Calculated properties

BiLuO4 (space group #13)
functional: GGA-PBEsol
Debye temperature ΘD from the average sound velocity: 242.2 K